P63/mmc ScTe(10-13)/C2/m CuAl(001) by r2SCAN+rVV10 → ideal work of separation 2.18 J/m2, shortest interatomic distance across the interface 2.60 Å, contact potential difference V_CPD -1.17 eV
R-3m KErS2(0001) on Fm-3m HfO2(111) by r2SCAN+rVV10 → ideal work of separation 0.20 J/m2, shortest interatomic distance across the interface 2.81 Å, interface dipole potential step ΔV -0.48 eV
Pm-3m LaSn3(110)/Fddd TiGe2(111) by r2SCAN+rVV10 → ideal work of separation 1.51 J/m2, shortest interatomic distance across the interface 2.68 Å, contact potential difference V_CPD -1.08 eV
P4mm PbTiO3(100)/Pnma Sn2S3(101) by r2SCAN+rVV10 → ideal work of separation 0.28 J/m2, shortest interatomic distance across the interface 2.19 Å, interface dipole potential step ΔV -1.27 eV
Pmc21 AlGaN2(100) [wurtzite (11-20)]/P63/mmc CuAlO2(11-20) by r2SCAN+rVV10 → ideal work of separation 2.15 J/m2, shortest interatomic distance across the interface 1.86 Å, interface dipole potential step ΔV 0.54 eV
Pm-3n Mo3Ga(100)/Fm-3m PaN(100) by r2SCAN+rVV10 → ideal work of separation 3.79 J/m2, shortest interatomic distance across the interface 2.08 Å, contact potential difference V_CPD 1.51 eV
Cu(001) on Zr-ended ZrB2(0001) (aluminium diboride structure) by r2SCAN+rVV10 → ideal work of separation 4.03 J/m2, work of adhesion (limited to the metal's work of cohesion) 4.03 J/m2, contact angle θ 6 deg, interlayer distance at the interface 2.38 Å
Pm-3m Ni3Si(111) on P-3m1 PtSe2(0001) by r2SCAN+rVV10 → ideal work of separation 1.44 J/m2, shortest interatomic distance across the interface 2.34 Å, contact potential difference V_CPD 0.19 eV
Pnma Cr3C2(001)/Fdd2 Ba3P4(010) by r2SCAN+rVV10 (remark: this method failed a lab check: work of separation) → ideal work of separation 1.89 J/m2
Pnma SrHfO3(001) on Fd-3m MgAl2O4(110) by r2SCAN+rVV10 → ideal work of separation 2.94 J/m2, shortest interatomic distance across the interface 1.81 Å, interface dipole potential step ΔV -0.35 eV
Pm-3m HfRu(100)/P-421m BaSe3(001) by r2SCAN+rVV10 (remark: this method failed a lab check: work of separation) → ideal work of separation 3.25 J/m2
In(101) bonded to CdF2(110) by r2SCAN+rVV10 (remark: this method failed a lab check: a work of adhesion's change between two substrates) → ideal work of separation 0.87 J/m2, work of adhesion (limited to the metal's work of cohesion) 0.87 J/m2
TiN(001) bonded to diamond-type C(001) by r2SCAN+rVV10 (remark: this method failed its lab check) → ideal work of separation 2.30 J/m2, work of adhesion (limited to the metal's work of cohesion) 2.30 J/m2, contact angle θ 73 deg
F-43m TiPtGe(100)/Fm-3m NaBr(100) by r2SCAN+rVV10 → ideal work of separation 0.81 J/m2, shortest interatomic distance across the interface 2.89 Å, interface dipole potential step ΔV 1.90 eV
Fm-3m ZrB12(111)/P63/mmc MoSe2(0001) by r2SCAN+rVV10 (remark: this method failed a lab check: work of separation) → ideal work of separation 0.40 J/m2
R-3 BaSnF6(10-10)/F-43m BeSe(100) by r2SCAN+rVV10 → ideal work of separation 0.77 J/m2, shortest interatomic distance across the interface 1.47 Å, interface dipole potential step ΔV -0.72 eV
Cr(110) bonded to TiN(001) by r2SCAN+rVV10 → ideal work of separation 2.43 J/m2, work of adhesion (limited to the metal's work of cohesion) 2.43 J/m2, contact angle θ 103 deg, interlayer distance at the interface 2.22 Å
P6/mmm AlB2(0001)/I4/mcm CoSn2(110) by r2SCAN+rVV10 → ideal work of separation 1.91 J/m2, shortest interatomic distance across the interface 2.37 Å, contact potential difference V_CPD 0.02 eV
P42/mnm RuO2(110)/Fm-3m K2PdCl6(100) by r2SCAN+rVV10 (remark: this method failed a lab check: work of separation) → ideal work of separation 0.62 J/m2
R-3m Sr2NBr(0001)/P3121 BiPO4(0001) by r2SCAN+rVV10 → ideal work of separation 0.82 J/m2, shortest interatomic distance across the interface 2.65 Å, interface dipole potential step ΔV 0.82 eV
C2/m As2Te3(100)/P4mm BaTiO3(100) by r2SCAN+rVV10 → ideal work of separation 0.31 J/m2, shortest interatomic distance across the interface 2.86 Å, interface dipole potential step ΔV -0.52 eV
Pm-3m HfRu(110)/F-43m GaAs(110) by r2SCAN+rVV10 (remark: this method failed a lab check: work of separation) → ideal work of separation 2.72 J/m2
Pnma Sr2Si(001) on Fm-3m GeTe(100) by r2SCAN+rVV10 → ideal work of separation 1.21 J/m2, shortest interatomic distance across the interface 2.41 Å, interface dipole potential step ΔV -1.75 eV
P6/mmm AlB2(0001)/P21 Te2O5(001) by r2SCAN+rVV10 (remark: this method failed a lab check: work of separation) → ideal work of separation 2.18 J/m2